r²SCAN run on monoclinic NaInW2O8 (sodium indium tungstate) in P2/c, monoclinic, ordered P2/c structure with 100% unlike-atom pairs finished: ΔE relative to the P2/c ordered structure (0% unlike pairs) = 5.056 meV/atom